formula, symmetry, system, functional, remark, E_f [eV]
Hf1 Pt3 Se5 Te3, P3m1, "V_Pt[0] (site 3 of 3), 36-atom simulation cell, with respect to the elemental phases", HSE06+D3(BJ), doubtful: it includes the strain energy of another functional's geometry, 3.62
Au1 N3 Zr4, P63/mmc, "V_Zr[0] (6-fold site), 48-atom simulation cell, with respect to the elemental phases", r2SCAN+SOC, doubtful: it includes the strain energy of another functional's geometry, 3.50
In7 Rh5, I4mm, "V_Rh[0] (10-fold site), supercell of 36 atoms, under rhodium-rich conditions", HSE06, doubtful: it includes the strain energy of another functional's geometry, 1.18
Al1 Pd4 Zn1 Zr2, P-3m1, "V_Al[0], 72-atom simulation cell, with respect to the elemental phases", HSE06, doubtful: it includes the strain energy of another functional's geometry, 2.69
Li1 Mn1 O2, Fddd, "V_O[0], 32-atom simulation cell, with respect to the elemental phases", SOGGA, doubtful: it includes the strain energy of another functional's geometry, 4.14
TaWSe3Te, Imm2, "neutral Te-on-Se antisite (site 2 of 3), 24-atom cell, from the pure elements", PET-OMat-S (machine-learned potential), doubtful: it includes the strain energy of another functional's geometry, 0.77
Mg1 S1 Se1 Zn1, P63mc, "V_S[0], 32-atom simulation cell, with respect to the elemental phases", PET-OMat-S (machine-learned potential), -, 3.84
Al2 As7 Ga4 In1, R3m, "V_As[0] (site 3 of 7), 42-atom simulation cell, with respect to the elemental phases", HSE06, doubtful: it includes the strain energy of another functional's geometry, 4.51
Ba2Cu2HfS5, C2/m, "neutral Cu vacancy, 30-atom cell, from the pure elements", r2SCAN+D3(BJ), -, 0.94
MgC5P2H16O9Cl2, P-1, "neutral C vacancy (site 4 of 5), 70-atom cell, from the pure elements", HSE06+D3(BJ), doubtful: it includes the strain energy of another functional's geometry, -0.46
SrLaSi4, I-4m2, "neutral Sr vacancy, 30-atom cell, from the pure elements", optB88-vdW, doubtful: it includes the strain energy of another functional's geometry, 3.12
Cl6 Cs1 In1 K2, R3, "In_i[0], 40-atom simulation cell, with respect to the elemental phases", r2SCAN+rVV10, -, 0.82
Pb2 Pu1, I41/amd, "Pu_i[0], supercell of 24 atoms, under lead-rich conditions", PET-OMat-S (machine-learned potential), "doubtful: the cell, or its vacuum, may be too small for this result", 2.14
Pd2 Si2 Yb1, I4/mmm, "V_Yb[0], 25-atom simulation cell, with respect to the elemental phases", GGA-PBEsol, -, 3.90
Hf4 N2 Si1, Cmcm, "V_Si[0], 42-atom simulation cell, with respect to the elemental phases", PET-MAD-S 1.6 (machine-learned potential), -, 2.25
In3AlAs4, Pm, "neutral As vacancy (site 2 of 8), 32-atom cell, from the pure elements", LDA, doubtful: it includes the strain energy of another functional's geometry, 2.17